First-principles data

- C13H13BrO3S (P-1): HSE06 computed E_gap 4.37 eV